Calculated properties

## white tin (Sn), (110) slab, film thickness 10.3 Å
RPBE results
remark: doubtful: it includes the strain energy of another functional's geometry
specific surface energy: 0.36 J/m²
measured: Sn (I41/amd): mean surface energy = 0.673 J/m² (at melting point, in vacuum, zero creep)

## anti-rutile Ti2N(100) surface, film thickness 7.4 Å
PBE results
specific surface energy: 2.72 J/m²

## scandium thallium sulfide (ScTlS2) [P63/mmc, no. 194], (11-20) slab, film thickness 5.7 Å
PBE results
E_vac − E_VBM: 4.42 eV

## TaNb3S4Se4 [P3m1, no. 156], vanadium-for-niobium substitution (site 2 of 3), substituted fraction x = 1/9
PBE+D3(BJ) results
remark: doubtful
N(E) within ~0.4 eV of E_F: 0.652 states/eV per atom
spin polarization ratio near the Fermi energy: -2.82 %

## Sn2PtS3Se3 [Cm], sheet, 1 layer
LDA results
remark: doubtful
E_vac − E_VBM: 5.83 eV

## Ge3Sn3N8 [C2, no. 5], antimony-for-germanium substitution (Sb_{Ge}) (site 1 of 2), substituted fraction x = 1/6
PET-OMAD-S (machine-learned potential) results
substitution energy E_sub: 2.16 eV

## Ga2SeS [P63mc], sheet, 1 layer
PBE+D3(BJ) results
theoretical band-gap energy: 2.26 eV

## SrPbCl4 [R-3m], (11-20) surface, 7.5 Å film
PBE results
theoretical band-gap energy: 3.49 eV

## tantalum vanadium oxide (TaVO5) [P21/m, no. 11], (010) slab, film thickness 7.4 Å
PBEsol results
EA: 4.97 eV

## bcc Fe(111) surface, film thickness 5.6 Å
RPBE results
E_vac − E_F: 3.88 eV
measured: work function = 4.3 eV (single crystal, (111) face)

## tetragonal rutile SnO2
WC results
remark: doubtful: it includes the strain energy of another functional's geometry
formation enthalpy: -1.75 eV per atom
measured: formation enthalpy = -581 kJ/mol, or -2.01 eV/atom (cassiterite, 298 K)

## tantalum carbide (TaC) [P63mc, no. 186], neutral carbon vacancy defect (Vac_{C}) (site 3 of 3), periodic cell with 36 atoms
PBE results
N(E) within ~0.4 eV of E_F: 0.429 states/eV per atom

## Mg3Se2S [Cmc21]
PBEsol results
formation enthalpy: -1.29 eV per atom

## wurtzite InP [P63mc], (11-20) surface, 8.4 Å film
PBE results
EA: 3.96 eV
measured: InP (zinc blende, F-43m): electron affinity = 4.38 eV (300 K)

## Cu4OSe [P-43m, no. 215]
LDA results
theoretical maximum gap around the Fermi energy: 1.237 eV
theoretical E_gap (HOMO-LUMO): 1.237 eV

## intermetallic Ni2AuIn2(11-20) surface [P3m1, no. 156], film thickness 4.3 Å
PBE results
N(E) within ~0.2 eV of E_F: 0.658 states/eV per atom

## NiAs-type SnCu [P63/mmc], (10-10) surface, 10.6 Å film
r2SCAN results
remark: doubtful: it includes the strain energy of another functional's geometry
specific surface energy: 0.91 J/m²

## marcasite-type RuTe2 [Pnnm], Bi substituting for Ru, 1 in 8
LDA results
theoretical E_gap (HOMO-LUMO): 0.000 eV

## intermetallic AgCu4Al5 [Cm, no. 8]
EAM (force field) results
remark: doubtful: it relaxed to a cell whose proportions differ from the given one's by over 8%
lowest optical phonon frequency at Γ (imaginary shown as negative): -38.37 cm^-1

## CoFe [Pm-3m], (110) surface, 5.9 Å film
PBE results
remark: doubtful: it includes the strain energy of another functional's geometry
specific surface energy: 2.90 J/m²

## Hf2Zr2CN3 [P-6m2, no. 187]
PBE results
N(E) within ~0.4 eV of E_F: 0.257 states/eV per atom

## intermetallic Fe7Co [Im-3m, no. 229]
EAM (force field) results
V/N: 11.6 Å3/atom

## GaAlPAs [P3m1, no. 156], neutral phosphorus-on-arsenic antisite defect (P_{As}), periodic cell with 36 atoms
r2SCAN results
average nearest-neighbor outward relaxation at the defect site: -0.059 angstrom
largest displacement magnitude among host-lattice atoms: 0.066 angstrom

## SnGeSi10 [Cm], neutral Ge interstitial, 36-atom cell, from the pure elements
PET-OMAD-S (machine-learned potential) results
energy of formation: 3.01 eV